La at the Σ9 (114)[1-10] symmetric tilt grain boundary in bcc Mo, most stable site, one solute atom per 0.84 nm² by DFT-r2SCAN => shortest La-Mo distance from the solute 2.73 Å, Bader charge of the La solute 0.98 e, Hirshfeld magnetic moment of the La solute 0.00 μB, Voronoi volume of the La solute 21.0 Å³
amorphous multicomponent oxide with In, Ga and Zn cations in a mole ratio of 2:3:1, O atom (bonded to 3 Ga; 3.21 Å from the defect) at interstitial H (charge -1; as H on metal; nearest metals Zn at 1.6 Å, Ga at 1.7 Å, Ga at 3.2 Å, Ga at 3.5 Å and Zn at 3.6 Å) by DFT-r2SCAN (remark: such values missed their lab check; a learned potential made the glass; usually not the lowest form at this charge) => quadrupole coupling C_Q of ¹⁷O 6.19 MHz, field-gradient asymmetry η 0.34
the reaction CH3OH* → CH2OH* + H* on Ru(0001) precovered with 2.0 CH2CHCHCH2 per nm², 1.02 nm² cell by harmonic transition-state theory on optB88-vdW//rev-vdW-DF2 (remark: the same calculation in rev-vdW-DF2 missed its lab check on clean surfaces' barriers) => log10 of the forward rate constant in s⁻¹ (200 °C) 5.5, log10 of the forward rate constant in s⁻¹ (300 °C) 6.6, log10 of the forward rate constant in s⁻¹ (400 °C) 7.5, log10 of the backward rate constant in s⁻¹ (300 °C, per site at unit coverages) 5.4
bimolecular oxidative-addition reaction between Co(CO)3(g) and HBr(g) producing CoHBr(CO)3(g) by r2SCAN-D4//ωB97X-D3(BJ) (remark: the same calculation in ωB97M-V missed its lab check on transition metals' reaction enthalpies; the path may end in a higher isomer of the product) => reaction enthalpy at 298 K -83.9 kJ/mol
a-Al2O3 on a-In3GaZn2O8, O atom (bonded to 3 Al at 1.76 to 1.91 Å; 2.7 Å from the defect's centre; 4.2 Å into the amorphous Al2O3 from the interface) at an O vacancy with added F (charge +1; 1.8 Å into the amorphous Al2O3 from the interface) in a stack by HSE06 ΔSCF (remark: atoms' shifts narrowly missed their lab check; one small model of the interface; includes a wider rearrangement of the stack) => core-level O 1s binding-energy shift (relative to the same atom without the defect) 0.75 eV
the reaction MoF3* → MoF2* + F* on Si-terminated hexagonal MoSi2(10-11) by harmonic transition-state theory on optB88-vdW//rev-vdW-DF2 (remark: the same calculation in rev-vdW-DF2 missed its lab check on barriers; the surface itself rearranges; a bond is so stretched that an adsorbate may be little more than its pieces; the saddle has no imaginary mode on a rigid slab; the path may not begin at the reactant's pose) => log10 of the forward rate constant in s⁻¹ (200 °C) 9.7, log10 of the forward rate constant in s⁻¹ (300 °C) 10.2, log10 of the forward rate constant in s⁻¹ (400 °C) 10.5
α-Al2O3 in R-3c, C on Al's site next to Zn on Al's site, charge +2, spin 1, about C1 symmetry, nucleus: Zn with 5 O at 1.92 to 2.12 Å, part of the defect, 1.96 Å from the atom with the most spin by DFT-HSE06 => net spin on the atom (in its Voronoi cell) 0.019 electrons, net s spin on the atom (in its PAW sphere) -0.004 electrons, net p spin on the atom (in its PAW sphere) -0.004 electrons, net d spin on the atom (in its PAW sphere) 0.026 electrons
amorphous indium zinc oxide with an atomic In:Zn ratio of 1:2, In atom (with a share of the trapped electrons; neighbours O at 2.11, 2.21, 2.29 and 2.35 Å; nearest metal Zn at 2.64 Å; 1.54 Å from the defect) at an O vacancy (charge 0; the missing O was bonded to 2 In and 2 Zn; nearest metals In at 1.5 Å, Zn at 1.9 Å, Zn at 2.4 Å, In at 2.5 Å and Zn at 2.9 Å) by DFT-r2SCAN (remark: a learned potential made the glass; includes a lasting rearrangement of the glass) => gain of s electrons in the atom's sphere (relative to the same atom without the defect) 0.17
Sn/Rh(100), single adatom at a close-packed step by r2SCAN+rVV10 (remark: this method missed its lab check on barriers; the program warned about an electronic state; the slab's magnetism may be an artefact) => hopping barrier on the upper terrace 0.757 eV, hopping barrier along the step's foot 0.536 eV, barrier for descending the step by a hop, from its upper edge 1.129 eV, Ehrlich-Schwoebel barrier by a hop (descent saddle less terrace saddle) 0.469 eV, barrier for descending the step by exchange, from its upper edge 1.310 eV, Ehrlich-Schwoebel barrier by exchange (descent saddle less terrace saddle) 0.649 eV
(100) silicon with a 2×1 dimer reconstruction and every dimer atom singly H-terminated, etch step (*Si)2(*SiH)CH + H(g) → (*Si)(*SiH)CH2 + *Si• (H• breaking the C-Si back bond, from the C side; C in place of the reacting Si atom), 1.18 nm² cell by HSE06-D3(BJ)//r2SCAN+rVV10 (remark: not checked against measurements) => reaction energy (from the separated reactants to the product) -1.62 eV
gas-phase dissociative electron attachment e⁻ + YCl2(OtBu) → YCl2⁻ + OtBu by r2SCAN-D4//ωB97X-D3(BJ) (remark: not checked against measurements) => thermochemical threshold energy at 0 K 3.80 eV
amorphous indium gallium oxide with an atomic In:Ga ratio of 1:2, O atom (bonded to 1 In and 2 Ga; 3.68 Å from the defect) at interstitial H (charge -1; as H on metal; nearest metals Ga at 1.8 Å, In at 2.0 Å, In at 2.7 Å, Ga at 3.2 Å and In at 3.4 Å) by DFT-r2SCAN (remark: not checked against measurements; a learned potential made the glass; usually not the lowest form at this charge; without the cell's charged background, about 0.2 eV higher per unit of positive charge; with the core hole its sign may differ) => initial-state O 1s binding-energy shift (relative to its element's mean in the defect-free film) 0.10 eV, initial-state O 1s binding-energy shift (relative to the same atom without the defect) -0.04 eV